First-principles data

MgZnHf4N6I2 (space group I4/mmm) by PW91 => energy of mixing from MgHf2N3I and ZnHf2N3I in the P4/mmm structure -1.020 meV/atom